DFT results

r2SCAN+SOC run on half-Heusler CePtBi finished: magnetization M = 0.33 μB/atom